{"formula": "PtAg2Cu3", "sg": "Cm", "xc": "EAM (force field)", "lowest optical phonon at the zone centre (negative if imaginary) [cm⁻¹]": 64.26}
{"formula": "trigonal K₂NaCl₃ (potassium sodium chloride)", "sg": "P3̄m1", "case": "-1.5% biaxial strain parallel to (0001)", "xc": "GGA-PBEsol", "lowest optical phonon at the zone centre (negative if imaginary) [cm⁻¹]": 77.76, "mean electronic relative permittivity": 2.474, "long-wavelength refractive index (mean over directions)": 1.573, "birefringence (extraordinary less ordinary index)": 0.006}
{"formula": "tetragonal ordered Ge₀.₅Sn₂.₅N₄", "sg": "I4̄", "xc": "r²SCAN", "lowest optical phonon at the zone centre (negative if imaginary) [cm⁻¹]": 84.38}
{"formula": "antifluorite Rb2S", "sg": "Fm-3m", "case": "-1% biaxial strain in the (001) plane", "xc": "MACE-MPA-0 (machine-learned potential)", "lowest optical phonon at the zone centre (negative if imaginary) [cm⁻¹]": 75.61}
{"formula": "hafnium(IV) sulfide", "case": "two-dimensional crystal", "xc": "GGA-PBE", "lowest optical phonon at the zone centre (negative if imaginary) [cm⁻¹]": 148.1}
{"formula": "orthorhombic Mg₂AgBiO₄ (magnesium silver bismuth oxide)", "sg": "Pmc2₁", "xc": "MACE-MPA-0 (machine-learned potential)", "lowest optical phonon at the zone centre (negative if imaginary) [cm⁻¹]": 19.41}
{"formula": "In2AlSb3", "sg": "Imm2", "case": "on the lattice of Ga2AlSb3", "xc": "r²SCAN", "lowest optical phonon at the zone centre (negative if imaginary) [cm⁻¹]": 30.13}
{"formula": "rhombohedral Sn₇S₂Se₅", "sg": "R3̄m", "xc": "MACE-MPA-0 (machine-learned potential)", "lowest optical phonon at the zone centre (negative if imaginary) [cm⁻¹]": 12.70}